{"formula": "Co4NbNi", "sg": "#216", "xc": "TM", "remark": "doubtful", "cell volume per atom [A^3/atom]": 11.7}
{"formula": "MgNRh", "sg": "#123", "xc": "r²SCAN", "cell volume per atom [A^3/atom]": 12.2}
{"formula": "Al2MoW", "sg": "#99", "xc": "LDA", "cell volume per atom [A^3/atom]": 14.8}
{"formula": "BaGa2MgZn", "sg": "#119", "xc": "r²SCAN", "cell volume per atom [A^3/atom]": 23.7}
{"formula": "ruthenium monosilicide", "sg": "#62", "xc": "OFR2", "cell volume per atom [A^3/atom]": 13.4}
{"formula": "Cs6OTe2", "sg": "P-3m1", "xc": "GGA-PBEsol", "cell volume per atom [A^3/atom]": 41.0}
{"formula": "tantalum monoarsenide", "sg": "#189", "xc": "PET-OMat-S (machine-learned potential)", "cell volume per atom [A^3/atom]": 20.3}
{"formula": "Mg2CdHgSe4", "sg": "Pm", "xc": "GGA-PBEsol", "cell volume per atom [A^3/atom]": 28.1}